Simulation summary

According to DFT (PBE), InB3P4 in P-43m (on the lattice of GaB3P4) has a compression modulus of 160 GPa.
According to DFT (PBEsol), TaSiC2 in P63mc has a formation energy from the elements of 0.10 eV per atom.
According to GFN1-xTB (tight binding), IrNi3Si8 in P4/mmm (remark: without LO-TO splitting) has a highest optical phonon frequency at Γ of 293 cm⁻¹.
At the DFT (PBE) level, CdPtF6 in R-3m shows a computed Eg^dir of 2.600 eV.
At the HSE06@PBE level, Ca3AsPO8 in R3m (+1% uniaxial strain along [11-20]) shows a computed Eg^dir of 6.394 eV.
According to SevenNet-0 (machine-learned potential), In2Ga3AlP6 in P3m1 has an average volume per atom of 22.6 Å3/atom.
At the SCAN level, Co2NiSi6 in Immm shows a computed electronic band gap of 0.00 eV.
According to MACE-MPA-0 (machine-learned potential), Ta6C2N in P312 (-1.5% biaxial strain in the (0001) plane) has a strain energy of 8.543 meV atom⁻¹ and a mean biaxial stress (tension positive) of -6.692 GPa.
According to DFT (PBE), SrAg2As2 in P4/nmm has an electronic density of states near the Fermi level (within about 0.2 eV) of 0.294 states/eV per atom.
At the PET-OMat-S (machine-learned potential) level, La3Pt in P6_3/mmc (remark: without LO-TO splitting) shows a highest optical phonon frequency at Γ of 128 cm⁻¹.
According to SevenNet-0 (machine-learned potential), MgZnSiO4 in Imma (+1.2% uniaxial strain along [001]) has an average volume per atom of 9.9 Å3/atom.
According to GFN1-xTB (tight binding), Sn3Ge in P-4m2 (-1.6% biaxial strain in the (001) plane) has an average volume per atom of 30.7 Å3/atom.